Calculated properties

reaction (CH3)2NNH2* → N(CH3)2* + NH2* on Ru(0001) precovered with 1.9 (MeCp) per nm², surface cell area 1.59 nm²; rev-vdW-DF2 (remark: this method missed its lab check on clean surfaces' barriers; any barrier to entering the layer is left out); transition-state level on the energy profile, with the gas-phase reactant as zero: -0.96 eV
the reaction Rh(acac)3* → Rh(acac)2* + acac* on Rh(111) precovered with 5.7 CO per nm², 1.57 nm² cell, acac: acetylacetonate; harmonic transition-state theory on rev-vdW-DF2 (remark: this method missed its lab check on clean surfaces' barriers; the saddle has no imaginary mode on a rigid slab; DFT didn't follow the whole path; may be too fast, as any rise to the separated fragments isn't counted); lg(k_fwd/s⁻¹) at 200 °C: -1.7; lg(k_fwd/s⁻¹) at 300 °C: 0.9; lg(k_fwd/s⁻¹) at 400 °C: 2.8
splitting of surface-bound HCOOH into surface-bound CHOH and one oxygen adatom on iridium (211) precovered with methylcyclopentadienyl at an areal density of 1.6 nm⁻², surface cell area 1.82 nm²; harmonic transition-state theory on rev-vdW-DF2 (remark: this method missed its lab check on clean surfaces' barriers); lg(k_fwd/s⁻¹) at 200 °C: 6.7; lg(k_fwd/s⁻¹) at 300 °C: 7.7; lg(k_fwd/s⁻¹) at 400 °C: 8.4; common logarithm of the rate constant of the back reaction in s⁻¹ per site, at 300 °C and unit coverages: 2.1
wurtzite aluminum nitride in P6_3mc, boron–carbon complex (B(Al)–C(N)), charge +2, spin 1/2, about Cs symmetry, nucleus: Al with 3 N at 1.85 to 1.89 Å and 1 C at 2.33 Å, 2.33 Å from the atom with the most spin, mean of 2 alike; DD-PBE0 on HSE06 geometries; ²⁷Al C_Q: 15.7 MHz; atomic spin population (Voronoi partitioning): 0.045 electrons
amorphous indium-zinc oxide (2:1 In:Zn), O atom (bonded to 2 In and 2 Zn; 3.82 Å from the defect) at interstitial H (charge +1; as a hydroxyl; nearest metals Zn at 2.4 Å, Zn at 2.5 Å, Zn at 2.5 Å, In at 2.8 Å and Zn at 2.9 Å); LAK on r2SCAN geometries (remark: such values missed their lab check; a learned potential made the glass); electric quadrupole coupling constant C_Q of the O-17 nucleus: 1.19 MHz
tetragonal zirconium silicate in I4_1/amd, vacant oxygen site (Va(O)), M_tot = 0 μ_B at q = 0, M_tot = 1 μ_B at q = -1; DD-r2SCAN (remark: such values missed their lab check); E_em for electron capture at q = 0 (vertical, if radiative): 0.29 eV; vertical excitation energy from the defect level to the CBM, initial charge state -1: 2.05 eV; vertical emission energy for radiative hole capture at charge state -1: 5.63 eV; vertical photoionisation energy for hole release from charge state 0: 7.39 eV
gaseous chlorine monofluoride (ClF), Cl atom (bonded to F), isolated gas-phase molecule; CCSD(T) with a fixed core hole on r2SCAN+rVV10 geometries; Cl 2p3/2 core-level shift (CLS) from the line of Cl bound to H in gas-phase HCl: 1.94 eV
zinc-blende SiGe in F-43m, cobalt interstitial defect (Co(i)), an ordered alloy, charge 0, spin 3/2, about Td symmetry, nucleus: Co with 4 Si at 2.44 to 2.45 Å and 6 Ge at 2.80 to 2.81 Å, part of the defect and with the most spin; HSE06 (remark: transition-metal guests' couplings missed their lab check; the orbital term is left out, and may be large); ⁵⁹Co HFC principal value A_ii of least magnitude: 281 MHz; ⁵⁹Co principal hyperfine coupling constant (second largest in magnitude): 281 MHz; principal value of A(⁵⁹Co) with the largest absolute value: 281 MHz; cobalt-59 Fermi contact coupling due to core polarisation: -153 MHz
hexagonal lanthanum oxide in P-3m1, yttrium–vacancy complex (Y(La)–Va(O)), charge +2, on the O site with 4 La at 2.37 to 2.45 Å, atom: O with 1 Y at 2.39 Å and 5 La at 2.67 to 3.03 Å, 2.4 Å from the defect; r2SCAN; net Bader charge on O in the ground state: -1.45 e; Δq_Bader(O) relative to the pristine bulk: -0.01 e
bare (001) surface of monoclinic HfO2, surface O atom (bonded to 2 Hf, and to Si of the adsorbate; 0.1 Å above the adsorbate-free surface's top heavy atom) beside reacted Si(OEt)4 (split into C6H15O3Si (on Hf and O) and C2H5O (on Hf)), adsorption density 0.95 nm⁻²; r2SCAN ΔSCF on r2SCAN+rVV10 geometries (remark: its lab check passed, but had no case like this; the surface is metastable, as it has a lower form; other products may be lower); O 1s core ionization energy (relative to the vacuum level of the surface with no adsorbate, calibrated using one experimental peak): 537.37 eV; O 1s binding energy shift relative to the substrate peak: 1.32 eV; O 1s core-level shift excluding final-state screening, relative to the same line of the substrate: 0.60 eV; core-hole screening contribution to the O 1s BE shift relative to the substrate signal: 0.72 eV
Nb on Ru's site in amorphous Ru72B28, mean over sites; r2SCAN (remark: not checked against measurements; a learned potential made the glass; some hops differ from the host atom's; only 2 sites gave a value; sites were chosen for an easy hop of the host's atom); solute–vacancy binding energy for an adjacent Ru vacancy (positive = attraction): 0.27 eV
baddeleyite (zirconia), magnesium–tantalum complex (Mg(Zr)–Ta(Zr)), charge-state-specific ground-state geometry; DD-r2SCAN (remark: the supercell may bias an open shell's anisotropy; not checked against measurements); lowest of the three principal elastic dipole components, charge -2, Fermi level pinned to the VBM (positive = lattice dilation): -8.0 eV; P_2 (principal elastic dipole components ordered P_1 ≤ P_2 ≤ P_3, positive = expansive), q = -2, E_F = E_VBM: -3.3 eV; maximum eigenvalue of the elastic dipole tensor P_ij for q = -2 and E_F = E_VBM (positive = expansive): 4.1 eV
cubic yttrium oxide, hafnium–hafnium complex (Hf(Y)–Hf(Y)), charge -1, spin 1/2, on the Y site with 6 O at a mean 2.28 Å and the Y site with 6 O at a mean 2.28 Å, about C1 symmetry, nucleus: Y with 6 O at 2.27 to 2.39 Å, with the most spin; HSE06; atomic spin population (Voronoi partitioning): 0.171 electrons; s contribution to the site's PAW-sphere spin magnetisation: 0.008 electrons; local p-channel spin population (PAW-sphere projection): 0.028 electrons; d-orbital spin population in the atom's PAW sphere: 0.075 electrons; f-orbital spin population in the atom's PAW sphere: 0.004 electrons
gaseous ZnEt2(SMe2), name: (dimethyl sulfide)diethylzinc; binary-encounter-Bethe (BEB) theory on Hartree-Fock orbitals with an ωB97M-V threshold (remark: this method missed its lab check); total electron-impact ionization cross section at the peak: 23.8 Å²
pre-reactive complex for the protonolysis reaction InCl2I + HI → InClI2 + HCl in the gas phase, singlet spin state; PW6B95-D3(BJ)//ωB97X-D3(BJ) (remark: not checked against measurements); H_rel (298 K, separated reactants as zero): -27.5 kJ mol⁻¹
zinc-blende GaAs in F-43m, Be on Ga's site next to Ga on As's site, charge -1, atom: Ga with 3 Ga at 2.38 Å, part of the defect; r2SCAN ΔSCF (remark: such values missed their lab check, which had only other elements; one k-point can split like atoms by about 0.3 eV); initial-state contribution to the Ga 2p core-level shift relative to the perfect crystal: -0.80 eV
gas-phase dissociation BBr3(NHMe2)⁺ → BBr2(NHMe2) + Br⁺; ωB97M-V//ωB97X-D3(BJ) (remark: not checked against measurements); dissociation energy (T = 0 K): 6.94 eV
amorphous phase of GeS2, reaction Ge-S + HCl → Ge-Cl + H-S of one molecule with one Ge-S bond, attack at the Ge of one GeS4 unit, 2.27 Å bond taken as typical, leaving S shared by 2 Ge with a bridging angle of 82°; r2SCAN+rVV10 (remark: barely checked against measurements; a learned potential made the glass; probably about 0.2 eV too low, to judge by coupled cluster on molecules; a higher saddle may lie on the way); reaction barrier measured from the free molecule and the empty glass: 0.87 eV; activation energy E_a from the lowest-energy pre-reaction state at the bond: 1.23 eV
reaction Ru(dmbd)(CO)3* → Ru(dmbd)(CO)2* + CO* on Al-terminated RuAl(100) precovered with 4.3 C2H5 per nm², 1.61 nm² cell, dmbd: 2,3-dimethylbutadiene; optB88-vdW//rev-vdW-DF2 (remark: the same calculation in rev-vdW-DF2 missed its lab check on clean surfaces' barriers; the saddle has no imaginary mode on a rigid slab); energy barrier for the surface reaction from the adsorbed initial state: 1.12 eV; transition-state level on the energy profile, with the gas-phase reactant as zero: 0.32 eV
pristine wurtzite ZnO(10-10), surface Zn atom (bonded to 3 O, and to N of the adsorbate; 0.1 Å above the adsorbate-free surface's top heavy atom; one of 2 alike) beside the adsorbed product of the step SiH(NMe2)3 → SiH(NMe2)2* + NMe2*, adsorption density 0.75 nm⁻²; HSE06 ΔSCF on r2SCAN+rVV10 geometries (remark: its lab check passed, but had no case like this; the product may have lower forms); Zn 2p3/2 binding energy shift relative to the substrate peak: -0.19 eV
GaP in F-43m, S on P's site at the P core of the Lomer edge dislocation, Burgers vector 1/2⟨110⟩, line along ⟨110⟩, glide plane (001), core structure: 5/7 ring, one defect per 15.4 Å of line; dielectric-dependent r2SCAN hybrid on r2SCAN geometries (remark: the same calculation in r2SCAN missed its lab check in Si; may be much too strong, as the cell's other dislocations add to the shear; includes the potential of a charged line, which depends on the cell; the crystal between the cell's cores is strongly sheared); segregation energy to the dislocation for charge state +1, sign chosen so that positive means attraction: 0.09 eV
rock-salt phase of Al0.67Sc0.33N containing 2.08 at.% Zn (cation basis) and 2.08 at.% O (anion basis), zero pressure, one Al31Sc16ZnN47O SQS; HSE06 on r2SCAN+rVV10 geometries (remark: this method missed its lab check); computed band-gap energy (counting any defect levels): 2.66 eV
hexagonal rhenium in P6_3/mmc, O bound to a monovacancy, nearest neighbors of O: 3 Re; r2SCAN (remark: not checked against measurements); interstitial O–vacancy binding energy without zero-point correction (positive = attractive): 2.11 eV; vacancy trapping energy of interstitial oxygen with zero-point correction (positive when trapping is favorable): 2.15 eV
amorphous InGaZnO4 surface with 6.9 OH groups per nm², band of the Ga-O stretch of OH bonded to Ga (the lower in wavenumber of 2 such; one mode per cell) at the reacting site after the step O-H* + O-AlMe2* → (O)2AlMe* + CH4 (earlier: AlMe3 monomer binds at O-H and loses Me as CH4), cell area 1.2 nm²; PBEsol (remark: such values missed their lab check in r2SCAN+rVV10; one small patch, and a learned potential made the glass; another conformer than in r2SCAN+rVV10; the product may have lower forms); vibrational frequency in the harmonic approximation: 595 cm^-1